Computed values

| Formula | Symmetry | System | Method | Remark | Result |
|---|---|---|---|---|---|
| initially bare CoSi2(111), ending in a Si-Co-Si trilayer, after adsorbing 3.6 F per nm² | - | A = 1.10 nm² per surface cell | r2SCAN+rVV10 | - | work function 5.87 eV; change in work function from the unmodified surface 0.54 eV |
| adlayer of Cp on Si-terminated ZrSi2(021) (axes c < a < b) | - | lateral cell area: 1.53 nm² | rev-vdW-DF2 | - | work function (0.7 per nm²) 4.60 eV; mean Bader charge per adsorbate (0.7 per nm²) -0.63 e; work function (1.3 per nm²) 4.33 eV; mean Bader charge per adsorbate (1.3 per nm²) -0.65 e; work function (2.0 per nm²) 4.11 eV; mean Bader charge per adsorbate (2.0 per nm²) -0.64 e |
| Pd2Si | P-62m | substrate-free layer, 0.65 nm thick, parallel to the (11-20) plane, asymmetric slab of 10 atomic layers, Pd-terminated top surface cut 0.44 Å above the next Pd plane | PBEsol on rescaled r2SCAN geometries | this method missed its lab check on elements' work functions | work function (mean of the top and bottom faces) 4.66 eV |
| NH2 overlayer on Rh(211) | - | lateral cell area: 1.07 nm² | rev-vdW-DF2 | the surface itself rearranges; lies above a mixture of thinner and denser layers in rev-vdW-DF2 | work function (13.1 per nm²) 2.42 eV; mean Bader charge per adsorbate (13.1 per nm²) -0.32 e |
| fully strained (unrelaxed in-plane) epitaxial Co layer on Ti(0001) | - | 3-ML overlayer | r2SCAN+rVV10 | the slab's magnetism may be an artefact | work function 4.21 eV; shortest distance from the first layer to substrate Ti 2.48 Å; magnitude of the top layer's Hirshfeld spin moment per atom 2.10 μB; top layer's d-band centre relative to the Fermi level -1.87 eV |
| Cu | Fm-3m | free-standing 1.43 nm thick (100) film, 8 atomic layers | r2SCAN meta-GGA | this method missed its lab check on elements' work functions | work function 4.53 eV |
| initially bare RuAl(110), after adsorbing 23.9 F per nm² | - | 1.00 nm² cell | RPBE//r2SCAN+rVV10 | a rebuilt layer, which a real surface needn't reach; r2SCAN+rVV10 missed its lab check on level shifts; r2SCAN+rVV10's magnetism here may be an artefact | work function 6.14 eV; change in work function from the unmodified surface 1.56 eV |
| fully strained (unrelaxed in-plane) epitaxial Co layer on Cu(111) | - | 2-ML overlayer | r2SCAN+rVV10 | - | work function 5.02 eV; shortest distance from the first layer to substrate Cu 2.54 Å; Bader charge per atom of the first layer 0.05 e; magnitude of the top layer's Hirshfeld spin moment per atom 1.82 μB; top layer's d-band centre relative to the Fermi level -1.66 eV |
| MoP | P-6m2 | free-standing wire, 0.96 nm across and running along [0001],, 16 atoms/cell, cell formula Mo8P8 | r2SCAN meta-GGA | this method missed its lab check on elements' work functions; magnetic here, unlike the bulk, perhaps spuriously | work function 4.36 eV |
| Au | Fm-3m | free-standing wire, 0.56 nm across and running along [111],, 10 atoms in one repeat length | PBEsol on rescaled r2SCAN geometries | this method missed its lab check on elements' work functions; partly reconstructed from the ideal cut | work function 5.24 eV |
| NH3 overlayer on Mo(321) | - | lateral cell area: 1.11 nm² | rev-vdW-DF2 | - | work function (0.9 per nm²) 3.75 eV; mean Bader charge per adsorbate (0.9 per nm²) 0.05 e; work function (3.6 per nm²) 2.58 eV; mean Bader charge per adsorbate (3.6 per nm²) -0.03 e; work function (5.4 per nm²) 2.44 eV; mean Bader charge per adsorbate (5.4 per nm²) -0.07 e |
| Ir | Fm-3m | free-standing wire, 1 nm across and running along [100],, 21 atoms in one repeat length | RPBE on rescaled r2SCAN geometries | this method missed its lab check on elements' work functions | work function 4.99 eV |
| Al | Fm-3m | free-standing wire, 1.98 nm across and running along [110],, 55 atoms in one repeat length | r2SCAN meta-GGA | this method missed its lab check on elements' work functions | work function 4.16 eV |
| one In atom on free-standing graphene with a six-atom hole (one ring) whose 6 rim atoms each carry one H | - | where it lands, in a periodic sheet of 72 atoms | r2SCAN+rVV10 | - | work function (on the atom's side) 3.67 eV |
| pseudomorphic Pd on TiN(111), with a full layer of O in the places of the next N | - | 1 monolayer | r2SCAN+rVV10 | an idealized termination | work function 4.87 eV; shortest distance from the first layer to substrate O 2.12 Å; Bader charge per atom of the first layer 0.15 e; magnitude of the top layer's Hirshfeld spin moment per atom 0.58 μB; top layer's d-band centre relative to the Fermi level -1.66 eV |
| NiSi2 | Fm-3m | substrate-free layer, 2.87 nm thick, parallel to the (100) plane, 21 atomic planes, top and bottom surfaces terminated by silicon | PBEsol on rescaled r2SCAN geometries | this method missed its lab check on elements' work functions | work function 4.78 eV |
| initially bare Ru(0001), after adsorbing 15.9 N per nm² | - | 0.76 nm² cell | RPBE//r2SCAN+rVV10 | a rebuilt layer, which a real surface needn't reach; r2SCAN+rVV10 missed its lab check on level shifts | work function 5.35 eV; change in work function from the unmodified surface 0.56 eV |
| layer of N,N'-dimethylacetamidinate adsorbed on Ni(111) | - | 1.32 nm² cell, Me-amd: N,N'-dimethylacetamidinate | rev-vdW-DF2 | - | work function (3.0 per nm²) 3.04 eV; mean Bader charge per adsorbate (3.0 per nm²) -0.46 e; work function (3.8 per nm²) 2.85 eV; mean Bader charge per adsorbate (3.8 per nm²) -0.48 e |
| an adlayer of SiH3 on Ni/Si-terminated NiSi(010) (axes b < a < c) | - | 1.16 nm² cell | rev-vdW-DF2 | at best metastable in rev-vdW-DF2 | work function (7.8 per nm²) 4.76 eV; mean Bader charge per adsorbate (7.8 per nm²) -0.03 e |
| an adlayer of (CH3)3CN on N-terminated ε-TaN(10-11) | - | 1.12 nm² cell | rev-vdW-DF2 | a forced packing, past saturation | work function (4.5 per nm²) 3.40 eV; mean Bader charge per adsorbate (4.5 per nm²) -0.82 e |
| fully strained (unrelaxed in-plane) epitaxial Ir layer on Pd(110) | - | 1-ML overlayer | r2SCAN+rVV10 | the slab's magnetism may be an artefact | work function 5.02 eV; shortest distance from the first layer to substrate Pd 2.61 Å; Bader charge per atom of the first layer -0.03 e; magnitude of the top layer's Hirshfeld spin moment per atom 1.44 μB; top layer's d-band centre relative to the Fermi level -1.90 eV |
| fully strained (unrelaxed in-plane) epitaxial Mo layer on Pd(111) | - | 1-ML overlayer | r2SCAN+rVV10 | the slab's magnetism may be an artefact | work function 5.49 eV; shortest distance from the first layer to substrate Pd 2.68 Å; Bader charge per atom of the first layer 0.29 e; magnitude of the top layer's Hirshfeld spin moment per atom 0.02 μB; top layer's d-band centre relative to the Fermi level -0.21 eV |
| an adlayer of HCOO on Co(0001) | - | 0.85 nm² cell | rev-vdW-DF2 | - | work function (8.2 per nm²) 4.95 eV; mean Bader charge per adsorbate (8.2 per nm²) -0.59 e; work function (9.4 per nm²) 5.52 eV; mean Bader charge per adsorbate (9.4 per nm²) -0.59 e; work function (10.6 per nm²) 6.09 eV; mean Bader charge per adsorbate (10.6 per nm²) -0.58 e |
| pseudomorphic Pt on Ir(100) | - | 3 monolayers | r2SCAN+rVV10 | - | work function 5.89 eV; shortest distance from the first layer to substrate Ir 2.75 Å; Bader charge per atom of the first layer -0.06 e; magnitude of the top layer's Hirshfeld spin moment per atom 0.00 μB; top layer's d-band centre relative to the Fermi level -2.28 eV |